When the reaction SiH4* → SiH3* + H* on Ir(211) precovered with 1.6 acac per nm² (1.82 nm² cell, acac: acetylacetonate) is calculated with optB88-vdW//rev-vdW-DF2 (remark: the same calculation in rev-vdW-DF2 missed its lab check on clean surfaces' barriers; the layer rearranges into a lower form than its reference; it may split as it lands; the layer has a lower arrangement that the search missed; counts from the reactant's rearranged layer; the search may have missed a lower arrangement of the layer; the saddle is mainly another motion than the bond's breaking; further bonds break past the saddle), the E_TS − E_IS, with the adsorbed reactant as initial state is 0.45 eV.

We ran r2SCAN+rVV10//rev-vdW-DF2 on the dissociation step *CH2C(O)CHCCCH → *CH2C(O)CHCC + *CH on the (100) facet of Rh (remark: the same calculation in rev-vdW-DF2 missed its lab check) and found that its E_TS − E_IS, with the adsorbed reactant as initial state is 0.75 eV.

We ran optB88-vdW//rev-vdW-DF2 on the dissociative step Si2H6* → 2 SiH3* on the Si-terminated TaSi2(10-12) slab precovered to 15.7 F nm⁻² (surface cell area 1.53 nm²) (remark: the same calculation in rev-vdW-DF2 missed its lab check on clean surfaces' barriers; the surface itself rearranges; the layer rearranges into a lower form than its reference; it may split as it lands; the layer has a lower arrangement that the search missed; the barrier may be too high, as the path starts above the reactants' lowest state; counts from the reactant's rearranged layer; the top may be too high, as its layer is in a higher form than the reactant's; the search may have missed a lower arrangement of the layer; may include a further rebuilding of the surface; a lower path, on which other bonds change too, may exist) and found that its E_TS − E_IS, with the adsorbed reactant as initial state is 1.75 eV.

We ran optB88-vdW//rev-vdW-DF2 on the reaction HCOOH* → HCO* + OH* on Ru(10-15) precovered with 1.2 dmbd per nm² (1.69 nm² cell, dmbd: 2,3-dimethylbutadiene) (remark: the same calculation in rev-vdW-DF2 missed its lab check on clean surfaces' barriers; an adsorbed state may be short-lived) and found that its E_TS − E_IS, with the adsorbed reactant as initial state is 0.35 eV.

We ran rev-vdW-DF2 on the reaction Si2Cl6* → SiCl2SiCl3* + Cl* on Si-terminated Mo3Si(110) precovered with 7.4 Cl per nm² (surface cell area 1.35 nm²) (remark: this method missed its lab check on clean surfaces' barriers; the barrier may be too high, as the path starts above the reactants' lowest state; the layer rearranges into a higher form than its reference, and a lower one may exist) and found that its E_TS − E_IS, with the adsorbed reactant as initial state is 2.15 eV and its apparent activation barrier, referenced to the gas-phase reactant is 1.69 eV.

When the reaction Pt(CH3)2(CO)2* → Pt(CH3)2(CO)* + CO* on Si-terminated PtSi(011) (axes b < a < c) precovered with 3.8 N(CH3)2 per nm² (surface cell area 1.58 nm²) is calculated with rev-vdW-DF2 (remark: this method missed its lab check on clean surfaces' barriers), the E_TS − E_IS, with the adsorbed reactant as initial state is 0.50 eV, the apparent activation barrier, referenced to the gas-phase reactant is -0.23 eV and the transition-state destabilisation relative to the clean surface, both energies referenced to the gas (positive = less stable) is 0.59 eV.

When cleavage of hydrogen from surface-bound C2H2, with CHC and H both staying adsorbed, on Ni2Al3(10-11) terminated by aluminum is calculated with RPBE//rev-vdW-DF2, the E_TS − E_IS, with the adsorbed reactant as initial state is 1.63 eV and the apparent activation barrier, referenced to the gas-phase reactant is -0.65 eV.

We ran r2SCAN+rVV10//rev-vdW-DF2 on the reaction AlH3(N(CH3)3)* → AlH3* + N(CH3)3* on Al-terminated Al3Ta(110) precovered with 17.2 Al per nm² (surface cell area 1.4 nm²) (remark: the same calculation in rev-vdW-DF2 missed its lab check on clean surfaces' barriers) and found that its E_TS − E_IS, with the adsorbed reactant as initial state is 1.06 eV, its apparent activation barrier, referenced to the gas-phase reactant is 0.04 eV and its transition-state destabilisation relative to the clean surface, both energies referenced to the gas (positive = less stable) is 1.17 eV.

When CH3CH(CH2)CH3 ligand loss, Al(CH3CH(CH2)CH3)2(C5H4Et)(ads) → Al(CH3CH(CH2)CH3)(C5H4Et)(ads) + CH3CH(CH2)CH3(ads), on the mixed Al/Co-terminated CoAl(110) surface is calculated with rev-vdW-DF2 (remark: this method missed its lab check; the program warned about an electronic state; an adsorbate's ring lies on the surface, and has nearly left its metal), the E_TS − E_IS, with the adsorbed reactant as initial state is 0.24 eV.

We ran RPBE//rev-vdW-DF2 on the loss of one H atom from adsorbed CH3NHCH2 to the Co/Si-terminated CoSi2(110) surface, leaving CH3NHCH* and H* (remark: the barrier may be too low, as DFT didn't follow the whole path) and found that its E_TS − E_IS, with the adsorbed reactant as initial state is 1.23 eV.

We ran RPBE//rev-vdW-DF2 on cyclo[CH(CH3)CH2CH2CH2CH2](ads) → cyclo[C(CH3)CH2CH2CH2CH2](ads) + H(ads) on Al-terminated ZrAl3(110) (D0_23 structure) (remark: the reactant is unbound in this method, so this means little) and found that its E_TS − E_IS, with the adsorbed reactant as initial state is 1.68 eV.

When the reaction MoOCl4* → MoCl4* + O* on Mo(110) precovered with 14.3 Al per nm² (1.12 nm² cell) is calculated with r2SCAN+rVV10//rev-vdW-DF2 (remark: the same calculation in rev-vdW-DF2 missed its lab check on clean surfaces' barriers; it may split as it lands; the saddle has no imaginary mode on a rigid slab), the E_TS − E_IS, with the adsorbed reactant as initial state is 0.58 eV.

We ran RPBE//rev-vdW-DF2 on the dissociation step *CH3N(C)CH(O)CHN(C)CH3 → *CH3N(C)CHCHO + *CH3NC on the (0001) facet of Co and found that its E_TS − E_IS, with the adsorbed reactant as initial state is 0.16 eV.

When the reaction Al(N(CH3)2)(hfac)* → Al(hfac)* + N(CH3)2* on Al/Cu-terminated θ-CuAl2(101) (hfac: hexafluoroacetylacetonate) is calculated with rev-vdW-DF2 (remark: this method missed its lab check), the E_TS − E_IS, with the adsorbed reactant as initial state is 1.06 eV.

When Cl loss from Si₂Cl₆* to give SiCl₂SiCl₃* and Cl* on the Si-terminated (101̄2) facet of NbSi₂ already carrying 5.2 Br adatoms per nm² (in-plane cell area 1.53 nm²) is calculated with RPBE//rev-vdW-DF2 (remark: the surface itself rearranges; DFT didn't follow the whole path; the reactant is unbound in this method, so this means little), the E_TS − E_IS, with the adsorbed reactant as initial state is 1.67 eV.

When H transfer from adsorbed SiH2I2 to the surface, leaving adsorbed SiHI2, on Si-terminated C54-TiSi2(111) already bearing 10.3 CH3 per square nanometer (surface cell area 1.36 nm²) is calculated with RPBE//rev-vdW-DF2 (remark: the surface itself rearranges; the layer rearranges into a lower form than its reference; the layer has a lower arrangement that the search missed; counts from the reactant's rearranged layer; may include a further rebuilding of the surface; the barrier may be too low, as DFT didn't follow the whole path; the reactant is unbound in this method, so this means little), the E_TS − E_IS, with the adsorbed reactant as initial state is 1.90 eV.

We ran rev-vdW-DF2 on CHNCH(ads) → CHNC(ads) + H(ads) on the Pt(111) surface (remark: this method missed its lab check) and found that its E_TS − E_IS, with the adsorbed reactant as initial state is 0.91 eV.

We ran optB88-vdW//rev-vdW-DF2 on the reaction RhCl3* → RhCl2* + Cl* on Al/Rh-terminated RhAl(110) precovered with 7.9 CH3 per nm² (1.01 nm² cell) (remark: the same calculation in rev-vdW-DF2 missed its lab check on clean surfaces' barriers; an adsorbed state may be short-lived) and found that its E_TS − E_IS, with the adsorbed reactant as initial state is 0.39 eV.

We ran optB88-vdW//rev-vdW-DF2 on the cleavage of one H atom from adsorbed SiH2I to form SiHI* and H* on the Sc/Si termination of ScSi(010) (axes chosen so that c < a < b) (remark: the same calculation in rev-vdW-DF2 missed its lab check; a bond is so stretched that an adsorbate may be little more than its pieces; the barrier may be far too high, as the path may not begin at the reactant's lowest pose; only an estimate, as no saddle converged; a reactant or product has no intact minimum) and found that its E_TS − E_IS, with the adsorbed reactant as initial state is 0.31 eV.

When SiH3CH3* scission to SiH2CH3* + H* on Si-terminated RhSi (011) (MnP structure type, axis convention b < a < c) precovered by 20.2 Rh nm⁻² (surface cell area 1.58 nm²) is calculated with r2SCAN+rVV10//rev-vdW-DF2 (remark: the same calculation in rev-vdW-DF2 missed its lab check on clean surfaces' barriers; it may split as it lands; the saddle has no imaginary mode on a rigid slab; the saddle is mainly another motion than the bond's breaking; further bonds break past the saddle), the E_TS − E_IS, with the adsorbed reactant as initial state is 0.02 eV.

We ran optB88-vdW//rev-vdW-DF2 on the reaction MoH(Cp)* → Mo(Cp)* + H* on Si-terminated Mo5Si3(110) (remark: the same calculation in rev-vdW-DF2 missed its lab check) and found that its E_TS − E_IS, with the adsorbed reactant as initial state is 0.08 eV.

When the reaction Ni(iPr-amd)2* → Ni(CH3CH(CH3)NC(CH2)NCH(CH3)CH3)(iPr-amd)* + H* on Ni/Si-terminated NiSi(111) precovered with 7.8 Ni per nm² (1.54 nm² cell, iPr-amd: N,N'-diisopropylacetamidinate) is calculated with rev-vdW-DF2 (remark: this method missed its lab check on clean surfaces' barriers; the surface itself rearranges; close to its periodic image, so may depend on the cell's size), the E_TS − E_IS, with the adsorbed reactant as initial state is 0.70 eV and the apparent activation barrier, referenced to the gas-phase reactant is -3.58 eV.

We ran rev-vdW-DF2 on the reaction of adsorbed Hf(NH3)Cl2 to give adsorbed Hf(HCl)(NH2)Cl on a slab of HfN(100) terminated by Hf/N (remark: this method missed its lab check; only an estimate, as no saddle converged) and found that its E_TS − E_IS, with the adsorbed reactant as initial state is 1.62 eV.

When the reaction CH2C(CH2)NC* → CH2CCH2* + CN* on Ni-terminated δ-Ni2Si(100) (axes b < a < c) precovered with 8.6 SiCl per nm² (surface cell area 1.05 nm²) is calculated with r2SCAN+rVV10//rev-vdW-DF2 (remark: the same calculation in rev-vdW-DF2 missed its lab check on clean surfaces' barriers; the layer has a lower arrangement that the search missed; the layer rearranges into a higher form than its reference, and a lower one may exist), the E_TS − E_IS, with the adsorbed reactant as initial state is 1.62 eV.

When AlH(CH3)2(ad) → Al(CH3)2(ad) + H(ad) on Al/Ir-terminated IrAl(110) precovered with CH2CHCH2 at 2.9 × 10¹⁴ cm⁻² (surface cell area 1.02 nm²) is calculated with optB88-vdW//rev-vdW-DF2 (remark: the same calculation in rev-vdW-DF2 missed its lab check on clean surfaces' barriers; an earlier saddle may be higher), the E_TS − E_IS, with the adsorbed reactant as initial state is 1.21 eV, the E_a of the reverse step, with the products adsorbed apart as the reference is 1.27 eV and the apparent activation barrier, referenced to the gas-phase reactant is -1.60 eV.

We ran optB88-vdW//rev-vdW-DF2 on SiH3CH3* → SiH2CH3* + H* on CsCl-type RuSi(110), Ru/Si termination, 8.2 CH3 per nm² precoverage (surface cell area 0.97 nm²) (remark: the same calculation in rev-vdW-DF2 missed its lab check on clean surfaces' barriers; the surface itself rearranges; the layer rearranges into a higher form than its reference, and a lower one may exist) and found that its E_TS − E_IS, with the adsorbed reactant as initial state is 0.30 eV, its E_a of the reverse step, with the products adsorbed apart as the reference is 0.57 eV, its apparent activation barrier, referenced to the gas-phase reactant is 0.00 eV and its transition-state destabilisation relative to the clean surface, both energies referenced to the gas (positive = less stable) is 1.10 eV.

When the reaction Ru(chd)(CO)3* → Ru(chd)(CO)2* + CO* on Al-terminated RuAl(100) precovered with 4.3 C2H5 per nm² (1.61 nm² cell, chd: 1,3-cyclohexadiene) is calculated with rev-vdW-DF2 (remark: this method missed its lab check on clean surfaces' barriers; the saddle has no imaginary mode on a rigid slab; DFT didn't follow the whole path), the E_TS − E_IS, with the adsorbed reactant as initial state is 1.25 eV, the apparent activation barrier, referenced to the gas-phase reactant is 0.59 eV and the transition-state destabilisation relative to the clean surface, both energies referenced to the gas (positive = less stable) is 1.51 eV.

When cleavage of hydrogen from surface-bound CHOH, with HCO and H both staying adsorbed, on NiAl(100) terminated by aluminum is calculated with RPBE//rev-vdW-DF2, the E_TS − E_IS, with the adsorbed reactant as initial state is 0.48 eV.

When the elementary step CH2CC* → CHCC* + H* on the Al/Cu-terminated η2-CuAl(001) surface, with cell axes ordered b < c < a is calculated with r2SCAN+rVV10//rev-vdW-DF2 (remark: the same calculation in rev-vdW-DF2 missed its lab check), the E_TS − E_IS, with the adsorbed reactant as initial state is 1.34 eV.

We ran rev-vdW-DF2 on Cl loss from Ta(CH3)Cl2* to give Ta(CH3)Cl* and Cl* on the N-terminated (10-11) facet of epsilon-TaN (remark: this method missed its lab check) and found that its E_TS − E_IS, with the adsorbed reactant as initial state is 0.18 eV.